Computed values

According to DFT (PBEsol), the (100) AlZn2Pt5 surface (Pbam, orthorhombic) (10.8 Å film) has a density of states within about 0.2 eV of the Fermi level of 0.510 states/eV per atom.